- C on O's site with added F near the interface of amorphous HfO2 on amorphous In2O3, 6.4 Å into the amorphous In2O3 from interface 1: r2SCAN (remark: one site in one model; includes a wider rearrangement of the stack; an unsure charge correction; not checked against measurements) binding energy relative to interstitial F 5.8 Å into amorphous In₂O₃, bound positive, Fermi level at the amorphous In₂O₃ valence band edge -2.48 eV, binding energy of F relative to interstitial F at 5.8 Å into the amorphous In₂O₃, positive for bound, EF at the a-In₂O₃ midgap -1.54 eV, Eb(F) referenced to F interstitial 5.8 Å inside a-In₂O₃, bound > 0, EF = EC of a-In₂O₃ -1.54 eV
- orthorhombic Pca2_1 HfO₂ doped with Si on 6.25% of the cation sites, with uncompensated vacancies on 1.56% of the O sites, fully relaxed, one Hf₃₀Si₂O₆₃ SQS, uniform switching through the tetragonal P4_2/nmc structure: PBEsol (remark: the same calculation in r2SCAN+rVV10 missed its lab check; the tetragonal structure is distorted; real films switch at far lower fields) intrinsic coercive field from the maximum slope of the switching path, forward 13.1 MV/cm, intrinsic coercive field from max. dE/dP along the path, backward switching 13.6 MV/cm
- the reaction SiH4* → SiH3* + H* on Si-terminated C54-TiSi2(111) precovered with 10.3 Cl per nm², 1.36 nm² cell: harmonic transition-state theory on rev-vdW-DF2 (remark: this method missed its lab check on clean surfaces' barriers; the surface itself rearranges; the layer rearranges into a lower form than its reference; an adsorbed state may be short-lived; the layer has a lower arrangement that the search missed; counts from the reactant's rearranged layer; the top may be too high, as its layer is in a higher form than the reactant's; may include a further rebuilding of the surface) base-10 logarithm of the per-site reverse rate constant in s⁻¹ at 300 °C and unit coverages 5.9
- Ti(N(CH3)2)Cp(NH) adsorbed on N/Ti-terminated TiN(100): optB88-vdW//rev-vdW-DF2 (remark: the same calculation in rev-vdW-DF2 missed its lab check) energy of formation from Ti(s), CH₄(g), NH₃(g) and H₂(g) 3.13 eV